crystal & symmetry & system & functional & remark & isotropic hyperfine interaction with the ²⁹Si nucleus [MHz] & b(²⁹Si) (A∥ = a + 2b) [MHz] \\
\hline
4H-SiC & - & Al-on-Si substitution next to a vanadium-on-Si substitution, 4H polytype, charge -1, spin 1/2, on the hexagonal site of Si and the quasi-cubic site of Si, about Cs symmetry, nucleus: Si with 4 C at 1.86 to 1.89 Å, 3.1 Å from the atom with the most spin, mean of 4 alike & PBEsol on HSE06 geometries & the isotropic part lacks core polarization & -37.4 & -1.61 \\
zinc-blende SiGe & F$\bar{4}$3m, no. 216 & $\mathrm{V_{Ge}}$-$\mathrm{V_{Si}}$ associate, an ordered alloy, charge +1, spin 1/2, about Cs symmetry, nucleus: Si with 4 Ge at 2.40 Å, 11.8 Å from the atom with the most spin & DD-PBE0 on HSE06 geometries & rough, as it's sensitive to the k-mesh; the isotropic part lacks core polarization & -11.0 & -0.82 \\
alpha-quartz SiO2 & P3221 & Ge on Si's site next to Mg on Si's site, charge -1, spin 1/2, about C1 symmetry, nucleus: Si with 4 O at 1.61 to 1.63 Å, 3.76 Å from the atom with the most spin & PBEsol on HSE06 geometries & HSE06, which gave the structure, may spread the hole too far; the isotropic part lacks core polarization & 17.0 & -1.26 \\
hexagonal GaN & - & $\mathrm{Mn_{Ga}}$-$\mathrm{Si_{Ga}}$ associate, charge 0, spin 5/2, about Cs symmetry, nucleus: Si with 4 N at 1.74 to 1.79 Å, part of the defect, 3.18 Å from the atom with the most spin & PBEsol on HSE06 geometries & the isotropic part lacks core polarization & -3.50 & -0.47 \\